Simulation summary

Compound, Symmetry, System, Theory, Theoretical band gap [eV], experimental value
intermetallic Mg₄IrRhSn₂, P6̄m2, -, r²SCAN, 0.00, -
Hg3STe2, P63mc, -, PBE0-1/3, 0.60, -
intermetallic Au₂Cu, I4/mmm, -, HSE, 0.00, -
ZnSiO3, R3c, -, r²SCAN, 4.58, -
Hf4AuZn, Cmmm, -, r²SCAN, 0.00, -
TlHCl₂, R3̄m, -, BEEF-vdW, 3.67, -
B1 aluminum nitride, -, -0.5% equibiaxial strain in (111), vdW-DF-C09, 4.50, "unstrained AlN (wurtzite, P63mc): band gap 6.0 eV (300 K)"
intermetallic TaIrAu, Imm2, -, HSE, 0.00, -
germanium ditelluride, Pbcn, shear strain of +2.25% between the [100] and [001] directions, LAK, 0.00, "GeTe2 (phase not stated): optical gap 0.82 eV (film, annealed at 100 °C, partly crystallised, Tauc plot)"
ordered Mg₀.₂₅Cd₀.₂₅Hg₀.₅S, Pm, -, HSE, 1.69, -
half-Heusler HfRhAs, F4̄3m, -, LDA, 0.50, -
ordered Sr₁.₇₅Ca₀.₂₅As, R3m, in the Sr₇CaP₄ lattice, HSE, 0.00, -